Task: estimate the DFT (PBEsol) result for L10 CdPt (remark: not checked against measurements).
Answer: (ρ₀λ)_a, constant mean free path 12.3 ×10⁻¹⁶ Ω m², resistivity–mean free path product for transport along c, constant-λ approximation 8.87 ×10⁻¹⁶ Ω m² and direction-averaged ρ₀λ product (constant mean free path approximation) 10.9 ×10⁻¹⁶ Ω m²

Task: estimate the a collision-limit estimate on ωB97M-V//PBE0-D3(BJ) result for the gas-phase reaction SiH2(NCMe) → SiH2 + MeCN (NCMe: acetonitrile) (remark: not checked against measurements).
Answer: common logarithm of an upper bound on the high-pressure-limit rate constant in s⁻¹ at 200 °C 7.6, common logarithm of an upper bound on the high-pressure-limit rate constant in s⁻¹ at 300 °C 9.2 and common logarithm of an upper bound on the high-pressure-limit rate constant in s⁻¹ at 400 °C 10.3

Task: estimate the r²SCAN+SOC + Boltzmann transport with a constant mean free path result for ZrAl3-type TlPd₃ (r2SCAN structure) (remark: the same calculation in r2SCAN missed its lab check).
Answer: low-field Hall coefficient R0 for H ∥ a at T = 295 K 21.7 ×10⁻¹⁰ m³/C, 295 K low-field ordinary Hall coefficient (B along c, electrons negative, holes positive) 1.96 ×10⁻¹⁰ m³/C and directional mean of the ordinary Hall coefficient for ωcτ ≪ 1 at 295 K (RH < 0 for electrons) 15.1 ×10⁻¹⁰ m³/C

Task: estimate the HSE06 at r²SCAN's lattice result for magnesium on the silicon site next to nitrogen on the carbon site in 4H-SiC (space group P6₃mc, no. 186) (4H polytype, charge -1, Cs symmetry).
Answer: interatomic distance d_N–Si from the defect N, averaged over 3 adjacent Si atoms 1.818 Å

Q: What does DFT (PBEsol) give for atomic sulfur adsorbed on the (111) surface of Ni (space group Fm3̄m, no. 225) (unreconstructed, with the A step (close-packed, with a square microfacet), on the vicinal (557) surface with terraces 12.0 Å wide, one S per 7.3 Å of step, with S at the step, bonded to 2 Ni of the step's foot, 2 Ni of the step's edge and 1 Ni of the terrace) (remark: converged only to about 0.04 eV)?
A: The ΔΦ relative to the clean surface is 0.04 eV.

Task: estimate the DD-PBE0 on HSE06 geometries result for C on N's site next to interstitial H in wurtzite AlN (space group P63mc) (charge +1, spin 1/2, about Cs symmetry, nucleus: N with 4 Al at 1.85 to 1.92 Å, 3.09 Å from the atom with the most spin, mean of 2 alike).
Answer: isotropic hyperfine parameter A_iso of ¹⁴N 3.34 MHz, axial part b of the ¹⁴N hyperfine interaction (A∥ = a_iso + 2b) 2.52 MHz, CQ(¹⁴N) 0.26 MHz and Voronoi atomic spin population ρ 0.044 electrons

Q: What does rev-vdW-DF2 give for the reaction Ir(C2H4)2* → Ir(C2H4)* + C2H4* on Ir(111) (remark: this method puts whole depositions too far uphill)?
A: The ΔE_rxn (species adsorbed separately) is -0.24 eV.

Task: estimate the rev-vdW-DF2 result for Ru(0001) with subsurface interstitial H (the most weakly bound atom of an adsorbed layer of 15.7 H atoms/nm² (9 per cell), with the others left on the surface, most stable site up to 2.15 Å deep).
Answer: height of the hydrogen atom over the uppermost atoms of the pristine surface -0.77 Å, distance from the hydrogen atom to its nearest ruthenium neighbor 1.83 Å, distance between H and its nearest H neighbour in the adsorbed layer 3.30 Å and Bader charge on H -0.16 e